Y₃Mg (space group Pm3̄m) was studied in DFT (PBEsol), where its DOS near E_F (about ±0.2 eV) equals 1.662 states/eV per atom, its mean magnitude of the group velocity on the Fermi surface equals 2.098 10⁵ m/s, its free-carrier plasma energy averaged over all directions equals 3.171 eV and its (ρλ)_avg over directions equals 12.51 10⁻¹⁶ Ω m².

MoGeO2 (space group R-3m) was studied in DFT-LDA (remark: doubtful), where its DOS near E_F (about ±0.2 eV) equals 0.337 states/eV per atom.

Within WC, YPd₂AgGa₂ (space group P3̄m1) is found to have a DOS near E_F (about ±0.2 eV) of 0.439 states/eV per atom.

Within r2SCAN+rVV10, C15 TiCo2 (space group Fd-3m) (+3.6% shear strain between [001] and [110]) is found to have a DOS near E_F (about ±0.2 eV) of 1.340 states/eV per atom.

Within AM05, La₂In₃Sn (space group Cm) is found to have a DOS near E_F (about ±0.2 eV) of 0.664 states/eV per atom.

Within HISS, NiAgIn (space group Imma) is found to have a DOS near E_F (about ±0.2 eV) of 0.310 states/eV per atom.

Within DFT (PBEsol), D019 WIr₃ (space group P6₃/mmc) is found to have a DOS near E_F (about ±0.2 eV) of 0.519 states/eV per atom.

Within r2SCAN+SOC, TaIr2Cu (space group I4/mmm) (+0.8% biaxial strain in the (001) plane) is found to have a DOS near E_F (about ±0.2 eV) of 0.497 states/eV per atom, a mean magnitude of the group velocity on the Fermi surface of 5.091 10⁵ m/s, an elastic strain energy of 1.217 meV atom⁻¹ and an average of the two in-plane principal stresses (tension taken as positive) of 1.702 GPa.